Simulation summary

[DFT-HSE06] (100)-oriented MoCr₄ surface (space group I4/m), t_film = 12.9 Å: computed band gap = 0.00 eV
[DFT-HSE06] Ba5Mg4In4 (space group C2/m), (101) surface, 4.7 Å film: computed band gap = 0.00 eV
[DFT-PBEsol] (110)-oriented BeGeAs₂ surface (space group I-42d), t_film = 3.8 Å: computed band gap = 0.88 eV
[WC] Ni₂AuIn₄, (10-11) surface slab, ≈7-Å-thick layer with the outermost In substituted by Ag, indices in the ordered crystal's lattice basis: computed band gap = 0.00 eV
[DFT-HSE06] RuIr2NiAl4 (space group P4mm), (110) surface, 4.2 Å film: computed band gap = 0.00 eV
[DFT-HSE06] (11-20)-oriented Ba₂RhNi surface (space group R3m), t_film = 4.2 Å: computed band gap = 0.00 eV
[HSEsol] CdSnSb₂, (110) surface slab, thickness ~14 Å, P replacing the outermost Sb atoms: computed band gap = 0.67 eV
[DFT-HSE06] (110)-oriented Ca₂AuGa surface (space group Fm-3m), t_film = 7.6 Å: computed band gap = 0.00 eV